DFT results

When a Zn atom (bonded to 4 O; 3.95 Å from the defect) at interstitial H (charge -1; as H on metal; nearest metals In at 1.8 Å, In at 2.8 Å, Zn at 2.9 Å, Ga at 3.2 Å and In at 3.2 Å) in a-InGaZnO (In:Ga:Zn = 10:1:1) is calculated with LAK on r2SCAN geometries (remark: such values missed their lab check; a learned potential made the glass; usually not the lowest form at this charge; includes a lasting rearrangement of the glass), the quadrupole coupling C_Q of ⁶⁷Zn is 22.0 MHz.
When a surface Zn atom (bonded to 3 S, and to Cl of the adsorbate; 0.3 Å below the adsorbate-free surface's top heavy atom) beside intact adsorbed SiMe3Cl on bare zinc-blende ZnS(110) (coverage 0.82 per nm²) is calculated with r2SCAN+rVV10, the shortest bond length Zn-S is 2.27 Å, the longest bond length Zn-S is 2.31 Å and the bond length Zn-Cl (to the adsorbate) is 2.55 Å.
When a gain peak (mostly the antisymmetric deformation of CH3 bonded to N; the 2nd highest in wavenumber of 3 such) in the infrared difference spectrum (after less before, reacting groups only, field normal to the surface, 20 cm-1 line width) of the step Hf(NMe2)4 → Hf(NMe2)3* + NMe2* on uncovered (0001) face of ruthenium (1.0 nm² supercell) is calculated with r2SCAN+rVV10 (remark: not checked against measurements; the product may have lower forms), the infrared intensity gained (per cell, as that of one line of the same height) is 2.5 km/mol.
When *CHCHO → *CHCO + *H over Rh(100) is calculated with optB88-vdW//rev-vdW-DF2 (remark: the same calculation in rev-vdW-DF2 missed its lab check), the activation barrier from the adsorbed reactant is 0.72 eV.
We ran HISS on a N-on-O substitution (NO) in ferroelectric orthorhombic HfO2 (O site with Hf coordination number 3 and average bond distance 2.10 Å, supercell moment 0 μB for charge +3, 1 μB for charge +2) (remark: it has rearranged away from the named sites; this method missed its lab check) and found that its transition level above valence band (+3/+2) is 2.07 eV and its transition level below conduction band (+3/+2) is 4.90 eV.
We ran r2SCAN on HSE06 geometries on a vanadium-on-Si substitution in 4H-SiC (P63mc) (4H polytype, charge -1, spin 1, on the quasi-cubic site of Si, about C3v symmetry, nucleus: Si with 4 C at 1.88 to 1.90 Å, 4.39 Å from the atom with the most spin, mean of 3 alike) and found that its net spin on the atom (in its Voronoi cell) is 0.000 electrons.
When an O atom (bonded to 2 In and 2 Zn; 2.70 Å from the defect) at an O vacancy holding one H (charge -1; as H on metal; the missing O was bonded to 1 In and 3 Zn; nearest metals Zn at 1.3 Å, In at 2.0 Å, Zn at 2.1 Å, Zn at 2.3 Å and Zn at 3.1 Å) in amorphous In-Zn oxide (In:Zn = 1:3) is calculated with HSE06 on r2SCAN geometries (remark: such values missed their lab check; a learned potential made the glass; it may ionize in a larger cell; metals trap two of the electrons, and in HSE06 such forms are almost never as stable as charge +1; the sign means little, as η is near 1), the quadrupole coupling C_Q of ¹⁷O is -2.77 MHz.
When an O atom (neighbours Ga at 1.80 Å (which has 6 O), Ga at 1.82 Å (4 O)) in amorphous oxide of In and Ga in the atomic ratio 1:5 (defect-free, melt-quenched sample 5) is calculated with r²SCAN (remark: not checked against measurements; a learned potential made the glass), the initial-state O 1s binding-energy shift (relative to its element's mean in the defect-free film) is -0.67 eV.
When the etch step F2(g) → F (on a further Si) + F (on the site's own Si), with the surface's Ge-Si and Si-Ge parted (the first reaction of F2 near the Si-Si back bond of (*Ge)(*Si)SiF2; once the site has reacted with 1 F2) on fluorine-passivated Si0.5Ge0.5(100)-2×1 surface with a single F bonded to every dimer atom (at a site with one Si that starts bonded to F at 1.59, F at 1.59, Si at 2.34 and Ge at 2.38 Å, 1.22 nm² cell) is calculated with transition-state theory on HSE06-D3(BJ)//r2SCAN+rVV10 (remark: r2SCAN+rVV10 missed its lab check on barriers; another bond may react more easily; one random arrangement of the alloy; the saddle may be that of another motion), the log10 of the rate of crossing the barrier in s⁻¹ (from the gas at 1 Torr, per free site, 25 °C) is 2.2, the log10 of the rate of crossing the barrier in s⁻¹ (from the gas at 1 Torr, per free site, 250 °C) is 2.7 and the log10 of the rate of crossing the barrier in s⁻¹ (from the gas at 1 Torr, per free site, 600 °C) is 3.2.
We ran HSE06+rVV10 on r2SCAN+rVV10 geometries on one W atom on a free-standing trigonal-prismatic (1H) MoS2 monolayer with two adjacent S top-bottom pairs missing (remark: the same calculation in r2SCAN+rVV10 missed its lab check; at its deepest site the atom has taken the place of one Mo, which it pushed off) and found that its binding energy (at its deepest site, against the free atom, positive if bound) is 6.85 eV and its energy relative to an adatom on the pristine sheet (at its deepest site) is -5.02 eV.
We ran PBEsol ΔSCF on HSE06 geometries on an O atom (bonded to 3 Hf at 2.01 to 2.15 Å; 1.7 Å from the defect's centre; 0.8 Å into the amorphous HfO2 from the SiO2/HfO2 interface nearest the channel's upper face) at an O vacancy (charge +2; 0.6 Å into the amorphous SiO2 from the SiO2/HfO2 interface nearest the channel's upper face) in a stack of HfO2/SiO2/Si(110) (remark: atoms' shifts narrowly missed their lab check; one small model of the interface; includes a wider rearrangement of the stack; a final state kept from drawing electrons into an empty level; includes this model's interface dipole) and found that its core-level O 1s binding-energy shift (relative to the mean line inside the amorphous SiO2 on the channel's upper face without the defect) is -0.62 eV, its initial-state part of the O 1s shift (relative to the mean line inside the amorphous SiO2 on the channel's upper face without the defect) is 0.43 eV and its final-state (screening) part of the O 1s shift (relative to the mean line inside the amorphous SiO2 on the channel's upper face without the defect) is -1.05 eV.
We ran HSE on a regular Si-Si bond with added 2 F near the interface of SiO2 on relaxed Si0.5Ge0.5(001) (Si0.5Ge0.5 side of interface 2, d = 0.7 Å) (remark: one site in one model) and found that its net spin moment (charge state +2) is 0.00 μB.
When a Ga atom (with a share of the trapped electrons; neighbours O at 1.91, 1.93 and 1.94 Å; nearest metal Ga at 2.45 Å; 1.86 Å from the defect) at an O vacancy (charge 0; the missing O was bonded to 3 Ga; nearest metals Ga at 1.4 Å, Ga at 1.9 Å, Ga at 2.3 Å, In at 3.4 Å and Ga at 3.7 Å) in amorphous oxide of In and Ga in the atomic ratio 1:1 is calculated with HSE06 on r2SCAN geometries (remark: such values missed their lab check; a learned potential made the glass), the quadrupole coupling C_Q of ⁷¹Ga is -24.3 MHz and the field-gradient asymmetry η is 0.52.
When a surface O atom (bonded to 3 Zr, and to Si of the adsorbate; 0.9 Å below the adsorbate-free surface's top heavy atom) beside intact adsorbed Si2H6 on surface-hydroxylated m-ZrO2(-111) (4.5 OH_br/nm²) (areal coverage of 0.75 per square nanometer) is calculated with PBEsol ΔSCF on r2SCAN+rVV10 geometries (remark: its lab check passed, but had no case like this; a bond of the surface opens), the core-level O 1s binding energy (from the vacuum level of the adsorbate-free surface, calibrated to one measured line) is 534.96 eV and the core-level O 1s binding-energy shift (relative to the substrate's own line) is 0.13 eV.
When an In atom (bonded to 6 O; 3.91 Å from the defect) at an O vacancy holding one H (charge -1; as H on metal; the missing O was bonded to 1 In, 1 Ga and 1 Zn; nearest metals Ga at 1.5 Å, In at 1.8 Å, Zn at 2.1 Å, In at 3.6 Å and In at 3.6 Å) in a-InGaZnO (In:Ga:Zn = 2:1:1) is calculated with HSE06 on r2SCAN geometries (remark: such values missed their lab check, which had only other elements; a learned potential made the glass; it may ionize in a larger cell; metals trap two of the electrons, and in HSE06 such forms are almost never as stable as charge +1), the quadrupole coupling C_Q of ¹¹⁵In is -111 MHz.
When the gas-phase abstraction TaH3Cp2 + NH2 → TaH2Cp2 + NH3 is calculated with transition-state theory with Eckart tunneling on PBE0-D3(BJ)//ωB97X-D3(BJ) (remark: not checked against measurements; overstated, as the saddle lies below the reactants; strong spin-orbit coupling is left out), the log10 of the rate constant in cm³ molecule⁻¹ s⁻¹ (100 °C, high-pressure limit) is -10.7, the log10 of the rate constant in cm³ molecule⁻¹ s⁻¹ (200 °C, high-pressure limit) is -11.1, the log10 of the rate constant in cm³ molecule⁻¹ s⁻¹ (300 °C, high-pressure limit) is -11.3 and the log10 of the rate constant in cm³ molecule⁻¹ s⁻¹ (400 °C, high-pressure limit) is -11.5.
When a single Mo adatom on monolayer h-BN under 1.5% of biaxial tension is calculated with HSE06+D3(BJ)//r2SCAN+rVV10 (remark: the same calculation in r2SCAN+rVV10 missed its lab check on metal adatoms), the adsorption energy from the free atom (negative if bound) is -0.373 eV.
When the band of the Al-Cl stretch of Cl bonded to Al (one mode per cell) at the reacting site after the step MoCl5 → MoCl4* + Cl* on uncovered (111) face of aluminum (1.1 nm² supercell) is calculated with r2SCAN+rVV10 (remark: such values missed their lab check in r2SCAN+rVV10; the product may have lower forms), the harmonic wavenumber is 436 cm-1.
We ran LAK on r2SCAN geometries on an O atom (bonded to 3 In; 3.63 Å from the defect) at interstitial H (charge -1; as H on metal; nearest metals In at 1.8 Å, In at 1.9 Å, In at 2.7 Å, In at 3.0 Å and Zn at 3.2 Å) in a-InGaZnO (In:Ga:Zn = 3:2:1) (remark: such values missed their lab check; a learned potential made the glass; usually not the lowest form at this charge) and found that its quadrupole coupling C_Q of ¹⁷O is 4.91 MHz.
When an O atom (bonded to 1 In, 1 Ga and 1 Zn at 1.81 to 2.25 Å) in amorphous In-Ga-Zn oxide (In:Ga:Zn = 1:2:1) (defect-free, quenched sample 7) is calculated with LAK on r2SCAN geometries (remark: such values missed their lab check; a learned potential made the glass), the quadrupole coupling C_Q of ¹⁷O is 5.39 MHz.
When InGaZnO4 (R3m) with Pb on 11.1% of the Ga sites (1.4×10²¹ cm⁻³) (crystal with Ga and Zn in separate layers, periodic array of neutral dopants, at the undoped r2SCAN lattice, no spin-orbit coupling) is calculated with HSE06 on r2SCAN geometries (remark: not checked against measurements), the calculated band gap of the undoped host is 2.995 eV and the calculated gap between the doped cell's filled and empty bands (at the sampled k-points) is 0.409 eV.
We ran r2SCAN ΔSCF on r2SCAN+rVV10 geometries on a surface O atom (bonded to 3 Al; accepting an H bond from O; 2.9 Å below the adsorbate-free surface's top heavy atom) beside the adsorbed product of the step O-H* + Si2Cl6 → O-Si(SiCl3)Cl2* + HCl (SiCl3 = trichlorosilyl) on OH-terminated amorphous Al2O3 (7.2 OH nm⁻²) (areal coverage of 0.90 per square nanometer) (remark: its lab check passed, but had no case like this; one small patch, and a learned potential made the glass; the surface is metastable, as it has a lower form; the product may have lower forms) and found that its core-level O 1s binding energy (from the vacuum level of the adsorbate-free surface, calibrated to one measured line) is 535.95 eV, its core-level O 1s binding-energy shift (relative to the substrate's own line) is -0.08 eV, its initial-state part of the O 1s shift (relative to the substrate's own line) is -0.10 eV and its final-state (screening) part of the O 1s shift (relative to the substrate's own line) is 0.02 eV.
We ran ωB97M-V/SMD//B3LYP-D4 on the aqueous cleavage of the Zr-N bond of Zr(OH)3-NHZr(OH)3 (a cluster model of the oxidised surface of a nitride of Zr) by HF2⁻ (3 further explicit waters, etchant at 1 mol/L, a path on which the metal first binds the new group) (remark: this method missed its lab check; the metal has fewer neighbors than in many solids, so may react far more easily than its film; the metal may hold too few waters; ωB97M-V's barriers on metals are below measured ones; forms with a further bridge, which can be much lower, were left out) and found that its gas-phase electronic part of the Gibbs energy barrier at 25 °C is 64.7 kJ/mol, its continuum solvation part of the Gibbs energy barrier at 25 °C is 1.4 kJ/mol, its zero-point part of the Gibbs energy barrier at 25 °C is -1.1 kJ/mol, its thermal enthalpy part of the Gibbs energy barrier at 25 °C is -0.1 kJ/mol and its entropic (-TΔS) part of the Gibbs energy barrier at 25 °C is 0.0 kJ/mol.
When Re/1H-MoTe2 free-standing monolayer with one Te2 double vacancy, both Te atoms of a column removed (one Re atom) is calculated with HSE06+rVV10 on r2SCAN+rVV10 geometries (remark: not checked against measurements; the path didn't fully converge; may not be converged; leaving the opening costs more), the barrier to pass through the sheet from where it lands is 0.53 eV.